[rVV10] rhombohedral CrCl₃: lowest optical-branch frequency at the BZ center (negative for an imaginary mode) = 112.5 1/cm
[LDA] Bi₂Se₂Te, nanosheet, ε_biax = +0.8% in plane: lowest optical-branch frequency at the BZ center (negative for an imaginary mode) = 43.39 1/cm
[MACE-MPA-0 (machine-learned potential)] CrMnTe₂ (Pmma), relaxed from Pmma (remark: doubtful: it relaxed to a cell whose proportions differ from the given one's by over 8%): lowest optical-branch frequency at the BZ center (negative for an imaginary mode) = 51.58 1/cm
[PBE+D3(BJ)] ZnO (P4₂/mnm): lowest optical-branch frequency at the BZ center (negative for an imaginary mode) = 42.14 1/cm
[PBE+D3(BJ)] In3GaSe2S2 (P3m1), -1% biaxial strain in the (0001) plane: lowest optical-branch frequency at the BZ center (negative for an imaginary mode) = 20.24 1/cm
[rigid-ion Morse (force field)] wurtzite MgO (P6₃mc): lowest optical-branch frequency at the BZ center (negative for an imaginary mode) = 160.1 1/cm
[r2SCAN+D3(BJ)] anatase TiO₂ (I4₁/amd), biaxial ε_∥ = -1%, (001) plane: lowest optical-branch frequency at the BZ center (negative for an imaginary mode) = 158.2 1/cm, mean electronic dielectric constant ε_∞ = 5.974, long-wavelength refractive index n_∞ averaged over polarisation directions = 2.444, refractive index difference n_e − n_o = -0.103; vs experimental value: unstrained TiO2 (anatase, I41/amd): electronic permittivity 6.25 (at 600 nm), refractive index 2.54 (at 550 nm), size of the birefringence 0.073 (at 589 nm, uniaxial negative)
[PBEsol] Pd₃Au (Pm-3m), cell parameters taken from Cu₃Au: lowest optical-branch frequency at the BZ center (negative for an imaginary mode) = 183.2 1/cm
[CHGNet 0.3.0 (machine-learned potential)] CdS (P63mc): lowest optical-branch frequency at the BZ center (negative for an imaginary mode) = 23.11 1/cm
[MACE-MPA-0 (machine-learned potential)] LaBiAl₂O₆ (P-3m1): lowest optical-branch frequency at the BZ center (negative for an imaginary mode) = 66.82 1/cm
[PBEsol] δ-WN, biaxial ε_∥ = -1.5%, (11-20) plane: lowest optical-branch frequency at the BZ center (negative for an imaginary mode) = 498.2 1/cm
[PBEsol] BiTiO₃ (R-3c): lowest optical-branch frequency at the BZ center (negative for an imaginary mode) = 64.32 1/cm
[AM05] CdZnS₂ (P-4m2): lowest optical-branch frequency at the BZ center (negative for an imaginary mode) = 62.77 1/cm
[PBE+D3(BJ)] BiPSeTe₂ (R3m): lowest optical-branch frequency at the BZ center (negative for an imaginary mode) = 47.34 1/cm
[PET-OMat-S+D3(BJ) (machine-learned potential)] Bi₃SbSeTe₅ (Cm): lowest optical-branch frequency at the BZ center (negative for an imaginary mode) = 32.89 1/cm
[PBEsol] Ba₂ZnH₆ (I4/mmm): lowest optical-branch frequency at the BZ center (negative for an imaginary mode) = -221.4 1/cm
[SevenNet-0 (machine-learned potential)] P₂TaOsO₈ (I-4): lowest optical-branch frequency at the BZ center (negative for an imaginary mode) = -59.03 1/cm
[SevenNet-l3i5 (machine-learned potential)] TaW₃Si₈ (Pmmm): lowest optical-branch frequency at the BZ center (negative for an imaginary mode) = 103.6 1/cm
[PET-OMAD-S+D3(BJ) (machine-learned potential)] PtSn₂Nb₂S₁₀ (Cm): lowest optical-branch frequency at the BZ center (negative for an imaginary mode) = 43.08 1/cm
[MACE-MPA-0 (machine-learned potential)] Cd₂BiNTe₆ (P31m): lowest optical-branch frequency at the BZ center (negative for an imaginary mode) = 10.30 1/cm
[r2SCAN+rVV10] Ba₂SiN₂Cl₂ (C2/m): lowest optical-branch frequency at the BZ center (negative for an imaginary mode) = 71.34 1/cm
[rVV10] SnF₂Br₂ (Cmmm), biaxial ε_∥ = +1.2%, (010) plane: lowest optical-branch frequency at the BZ center (negative for an imaginary mode) = 48.29 1/cm
[PBE+D3] EuGe2-type BaSi₂, shear strain of +4.5% between the [11-20] and [0001] directions: lowest optical-branch frequency at the BZ center (negative for an imaginary mode) = 119.6 1/cm
[r²SCAN] Hg4STe3 (Pmm2): lowest optical-branch frequency at the BZ center (negative for an imaginary mode) = 10.68 1/cm
[PBEsol] Sc₂PBr (P4/mmm), at 12 GPa: lowest optical-branch frequency at the BZ center (negative for an imaginary mode) = 124.0 1/cm
[PBEsol] nickeline (NiAs), at 2.5 GPa: lowest optical-branch frequency at the BZ center (negative for an imaginary mode) = 121.2 1/cm
[LDA] SnSi₂Ge₃ (P3m1), [0001] axis strained uniaxially by +1%: lowest optical-branch frequency at the BZ center (negative for an imaginary mode) = 50.19 1/cm
[PBE] zinc blende GeC (F-43m), [111] axis strained uniaxially by +1.2%: lowest optical-branch frequency at the BZ center (negative for an imaginary mode) = 630.4 1/cm, mean electronic dielectric constant ε_∞ = 8.203, long-wavelength refractive index n_∞ averaged over polarisation directions = 2.864, refractive index difference n_e − n_o = 0.038
[PET-OMAD-S (machine-learned potential)] In₂CTe (R-3m): lowest optical-branch frequency at the BZ center (negative for an imaginary mode) = 55.39 1/cm
[MACE-MPA-0 (machine-learned potential)] Cu4PAs (P4mm): lowest optical-branch frequency at the BZ center (negative for an imaginary mode) = 48.28 1/cm
[PET-OMat-S (machine-learned potential)] CuAu-ordered InGaSb₂, [100] axis strained uniaxially by -1.6%: lowest optical-branch frequency at the BZ center (negative for an imaginary mode) = 38.99 1/cm
[r2SCAN+D3(BJ)] CdCl₂ (R-3m): lowest optical-branch frequency at the BZ center (negative for an imaginary mode) = 136.8 1/cm